First-principles data

At the HSE06 ΔSCF on r2SCAN geometries level, a Ga atom (neighbours O at 1.86, 1.95, 1.98 and 2.25 Å; H at 1.55 Å; nearest metal Ga at 3.02 Å; 1.55 Å from the defect) at an O vacancy holding one H (charge -1; as H on metal; the missing O was bonded to 3 Ga; nearest metals Ga at 1.9 Å, Ga at 2.0 Å, Ga at 2.5 Å, Ga at 2.9 Å and Zn at 3.0 Å) in a-GaZnO (Ga:Zn = 5:1) (remark: not checked against measurements; a learned potential made the glass; metals trap two of the electrons; includes a lasting rearrangement of the glass; without the cell's charged background, about 0.2 eV higher per unit of positive charge) shows a Ga 2p core-level binding energy shift relative to the Ga average in the defect-free film of -0.20 eV.